Cs2CaZn2Se2S2 (space group C2/m)
functional: vdW-DF-C09
volume per atom: 26 Å^3/atom